Simulation summary

[r2SCAN] TaV₂Mo (P4/mmm): plasma frequency = 5.94 eV, rms Fermi velocity = 4.10 ×10⁵ m/s, resistivity times mean free path = 6.17 ×10⁻¹⁶ Ω m², lowest plasma frequency = 4.88 eV, highest plasma frequency = 6.40 eV, resistivity times mean free path along best axis = 5.28 ×10⁻¹⁶ Ω m²